DFT results

- B2 CdAg, -1.2% uniaxial strain along [111]: DFT-r2SCAN density of electronic states g(E) within roughly 0.2 eV on either side of the Fermi level 0.240 states/eV per atom, ⟨vF⟩ 16.11 10⁵ m/s, directionally averaged bare plasma frequency 9.322 eV, basal-plane Drude plasma energy ħω_p 9.288 eV, ωp ∥ c 9.390 eV, ρ × λ (directional average) 9.053 10⁻¹⁶ Ω m²
- B2 AlRh, at 6 GPa: DFT-r2SCAN density of electronic states g(E) within roughly 0.2 eV on either side of the Fermi level 0.233 states/eV per atom, ⟨vF⟩ 5.697 10⁵ m/s